crystal & symmetry & system & functional & remark & result \\
\hline
GaN & - & (Mn_Ga–P_N) defect complex, charge 0, spin 2, about C3v symmetry, nucleus: Ga with 3 N at 1.93 to 1.94 Å and 1 P at 2.24 Å, 3.74 Å from the atom with the most spin, mean of 3 alike & HSE06 hybrid DFT & - & quadrupole coupling eQVzz/h of ⁶⁹Ga -6.59 MHz; field-gradient asymmetry η 0.75; net spin on the atom (in its Voronoi cell) 0.006 electrons; net s spin on the atom (in its PAW sphere) 0.003 electrons; net p spin on the atom (in its PAW sphere) 0.007 electrons; net d spin on the atom (in its PAW sphere) -0.001 electrons \\
beta-Ga2O3 & No. 12 & (Be_Ga–C_O) defect complex, charge 0, spin 1/2, on the Ga site with 4 O at a mean 1.84 Å and the O site with 3 Ga at a mean 1.87 Å, about C1 symmetry, nucleus: Ga with 3 O at 1.83 to 1.89 Å and 1 C at 1.96 Å, 1.96 Å from the atom with the most spin & DD-PBE0 on HSE06 geometries & this charge is never the stable one & quadrupole coupling eQVzz/h of ⁶⁹Ga -40.8 MHz; net spin on the atom (in its Voronoi cell) 0.017 electrons \\